Computed values

r2SCAN+U+rVV10 predicts that monoclinic CrSrCs2I6 [C2/m] has a volume of 44 Å³ per atom.

DFT-r2SCAN predicts that orthorhombic Tl3PdRh2Y2Gd [Amm2] has a volume of 22 Å³ per atom.

DFT-r2SCAN predicts that orthorhombic GaScLa [Cmcm] has a volume of 27 Å³ per atom.

r2SCAN+rVV10 gives orthorhombic HfMnBa2Te5 [Cmc21] a volume of 34 Å³ per atom.